DFT results

V2TaIr (P42/mmc) by r²SCAN => basal-plane ρ_e-ph at 300 K 23.37 micro-ohm cm, phonon-limited resistivity along the c axis at 300 K 24.40 micro-ohm cm, EPC constant λ 0.282, electron MFP at 300 K 6.728 nm